Calculated properties

| Formula | Space group | Method | Average electron effective mass [m_e] |
|---|---|---|---|
| CaBi2O6 | P-31m | TM | 0.34 |